DFT results

Compound	Space group	System	Functional	DOS within ~0.4 eV of EF [states/eV per atom]	Spin polarisation of the electronic states near the Fermi level [%]	Total magnetization of the cell [μ_B]	Maximum site-projected spin moment [μ_B]
SrLaNiO4	I4mm	Si substituting for Ni, 1 in 5	HSE06	0.048	100	5	1.292